Computed values

NbLi₂AsO₆ (R3) by DFT-PBE => ε(0) 18.2